Computed values

Crystal; System; Theory; Remark; Initial-state O 1s core-level binding energy shift relative to the O average in the defect-free film [eV]; O 1s binding energy shift in the initial-state approximation, relative to the same atom without the defect [eV]
amorphous In-Ga-O with In:Ga = 1:5; "O atom (bonded to 3 Ga; 3.08 Å from the defect) at an O vacancy (charge +2; the missing O was bonded to 4 Ga; nearest metals Ga at 2.2 Å, Ga at 2.3 Å, Ga at 3.1 Å, Ga at 3.1 Å and Ga at 3.1 Å)"; r²SCAN; "not checked against measurements; a learned potential made the glass; includes a lasting rearrangement of the glass; without the cell's charged background, about 0.2 eV higher per unit of positive charge; with the core hole its sign may differ"; -0.12; 0.01
amorphous In-Zn oxide (In:Zn = 2:1); "O atom (bonded to 3 In; 3.65 Å from the defect) at an O vacancy holding one H (charge -1; as H on metal; the missing O was bonded to 3 In and 1 Zn; nearest metals In at 1.9 Å, In at 2.1 Å, In at 2.6 Å, Zn at 2.7 Å and In at 2.9 Å)"; r²SCAN; "not checked against measurements; a learned potential made the glass; it may ionize in a larger cell; metals trap two of the electrons, and in HSE06 such forms are almost never as stable as charge +1; without the cell's charged background, about 0.2 eV higher per unit of positive charge; with the core hole its sign may differ"; -0.19; 0.00
a-InGaZnO (In:Ga:Zn = 1:3:6); "O atom (bonded to 1 In, 1 Ga and 2 Zn; 3.53 Å from the defect) at an O vacancy (charge 0; the missing O was bonded to 1 Ga and 3 Zn; nearest metals Zn at 1.7 Å, Zn at 1.7 Å, Zn at 1.9 Å, Ga at 2.1 Å and Ga at 3.3 Å)"; r²SCAN; "not checked against measurements; a learned potential made the glass; with the core hole its sign may differ"; 0.04; -0.24
amorphous Ga-Zn-O with Ga:Zn = 5:1; "O atom (bonded to 3 Ga; 2.30 Å from the defect) at an O vacancy (charge 0; the missing O was bonded to 3 Ga; nearest metals Ga at 1.5 Å, Ga at 1.6 Å, Ga at 2.3 Å, Ga at 3.4 Å and Ga at 3.4 Å)"; r²SCAN; "not checked against measurements; a learned potential made the glass; with the core hole its sign may differ"; 0.42; 0.39
a-InGaZnO (In:Ga:Zn = 3:2:1); "O atom (bonded to 3 In and 1 Ga; 2.59 Å from the defect) at an O vacancy (charge +2; the missing O was bonded to 1 In, 2 Ga and 1 Zn; nearest metals In at 2.3 Å, Ga at 2.3 Å, Ga at 2.4 Å, Zn at 2.9 Å and Ga at 3.0 Å)"; r²SCAN; "not checked against measurements; a learned potential made the glass; without the cell's charged background, about 0.2 eV higher per unit of positive charge; with the core hole its sign may differ"; 0.85; 0.31
amorphous InGaZnO4 with a low mass density of 4.75 g cm⁻³; "O atom (bonded to 1 In, 1 Ga and 1 Zn; 2.74 Å from the defect) at an O vacancy holding two H (charge 0; as two H on metals; the missing O was bonded to 2 In, 1 Ga and 1 Zn; nearest metals In at 2.0 Å, Ga at 2.3 Å, Zn at 2.6 Å, In at 2.6 Å and Zn at 3.5 Å)"; r²SCAN; "not checked against measurements; a learned potential made the glass; includes a lasting rearrangement of the glass; with the core hole its sign may differ"; -0.28; 0.14
amorphous Ga-Zn-O with Ga:Zn = 1:2; "O atom (bonded to 3 Zn; 2.80 Å from the defect) at interstitial H (charge -1; as a hydroxyl; nearest metals Zn at 2.4 Å, Zn at 2.5 Å, Ga at 2.6 Å, Zn at 2.7 Å and Ga at 3.2 Å)"; r²SCAN; "not checked against measurements; a learned potential made the glass; the structure isn't a minimum in HSE06; metals trap two of the electrons, and in HSE06 such forms are almost never as stable as charge +1; includes a lasting rearrangement of the glass; without the cell's charged background, about 0.2 eV higher per unit of positive charge; with the core hole its sign may differ"; -0.91; 0.04
amorphous In2O3; "O atom (of a hydroxyl; neighbours In at 2.15 Å (which has 5 O), In at 2.17 Å (5 O); H at 0.974 Å; 0.97 Å from the defect) at interstitial H (charge -1; as a hydroxyl; nearest metals In at 2.6 Å, In at 2.7 Å, In at 2.9 Å, In at 3.2 Å and In at 3.2 Å)"; r²SCAN; "not checked against measurements; a learned potential made the glass; metals trap two of the electrons, and in HSE06 such forms are almost never as stable as charge +1; includes a lasting rearrangement of the glass; without the cell's charged background, about 0.2 eV higher per unit of positive charge; with the core hole its sign may differ"; 0.38; 0.01
a-InGaZnO (In:Ga:Zn = 5:1:6); "O atom (bonded to 3 In and 1 Zn; 3.95 Å from the defect) at interstitial H (charge -1; as a hydroxyl; nearest metals Zn at 2.3 Å, In at 2.5 Å, Ga at 2.8 Å, In at 3.0 Å and Zn at 3.2 Å)"; r²SCAN; "not checked against measurements; a learned potential made the glass; it may ionize in a larger cell; metals trap two of the electrons, and in HSE06 such forms are almost never as stable as charge +1; includes a lasting rearrangement of the glass; without the cell's charged background, about 0.2 eV higher per unit of positive charge; with the core hole its sign may differ"; 0.36; -0.39
amorphous In-Ga-O with In:Ga = 2:1; "O atom (bonded to 2 In and 2 Ga; 3.78 Å from the defect) at an O vacancy holding two H (charge 0; as two H on metals; the missing O was bonded to 4 In; nearest metals In at 2.2 Å, In at 2.2 Å, In at 2.3 Å, In at 2.4 Å and Ga at 3.7 Å)"; r²SCAN; "not checked against measurements; a learned potential made the glass; with the core hole its sign may differ"; 0.15; -0.01
amorphous In-Ga-Zn oxide (In:Ga:Zn = 10:1:1); "O atom (bonded to 4 In; 3.08 Å from the defect) at interstitial H (charge -1; as a hydroxyl; nearest metals In at 2.4 Å, In at 2.5 Å, In at 2.7 Å, In at 2.9 Å and Ga at 3.2 Å)"; r²SCAN; "not checked against measurements; a learned potential made the glass; it may ionize in a larger cell; metals trap two of the electrons, and in HSE06 such forms are almost never as stable as charge +1; includes a lasting rearrangement of the glass; without the cell's charged background, about 0.2 eV higher per unit of positive charge; with the core hole its sign may differ"; 0.33; 0.08
amorphous Ga-Zn-O with Ga:Zn = 1:5; "O atom (bonded to 4 Zn; 2.29 Å from the defect) at an O vacancy holding one H (charge +1; as H on metal; the missing O was bonded to 1 Ga and 3 Zn; nearest metals Ga at 1.7 Å, Zn at 2.0 Å, Zn at 2.3 Å, Zn at 2.4 Å and Zn at 3.4 Å)"; r²SCAN; "not checked against measurements; a learned potential made the glass; without the cell's charged background, about 0.2 eV higher per unit of positive charge; with the core hole its sign may differ"; 0.34; 0.70